Crystal	Symmetry	System	Functional	Minimum eigenvalue of the elastic dipole tensor P(q = +1), electron chemical potential at the VBM (positive for a defect that expands the host) [eV]	Intermediate principal value of the elastic dipole tensor (positive = expansive) for charge state +1, Fermi level at the VBM [eV]	Largest elastic dipole eigenvalue at charge +1, Fermi energy at the valence-band maximum (positive if the lattice expands) [eV]
diamond cubic Si	Fd-3m	As on Si's site next to Te on Si's site, in its lowest form at each charge	r2SCAN	6.9	6.9	14.7